DFT (r2SCAN) gives the Ti_Hf defect in HfO₂ (Pca2₁, orthorhombic) (N↑ − N↓ equivalent to 1 μB at q = +1 and 0 μB at q = 0) (remark: the same atoms are lower as another defect; one charge would lose its carrier to a band; from an extrapolated curve; such barriers missed their lab check, and real ones can be far lower) a height of the crossing point above the initial-state minimum in the configuration coordinate diagram, hole capture at q = 0 of 0.29 eV and a Marcus activation energy for hole capture by the defect in charge state 0 of 0.30 eV.